First-principles data

Crystal	Space group	Theory	Calculated electronic band gap [eV]
orthorhombic Mo2OsB2	No. 58	r2SCAN+rVV10	0.0
trigonal SrAlGeH	No. 156	HSE	1.2